{"formula": "4H-SiC", "case": "substitutional Ir impurity at the C site (Ir_{C}), 4H polytype, quasi-cubic (k) C site, charge -1, Ir relaxed off the site, no free-carrier scattering, averaged over directions", "xc": "r2SCAN + T-matrix and Boltzmann transport", "remark": "this method missed its lab check on dopants that give free carriers; the defect's scattering is probably a little low; rough, as it's largely extrapolated to long waves", "κph (T = 300 K, n_def = 1 × 10²¹ cm⁻³) [W/(m·K)]": 31.4}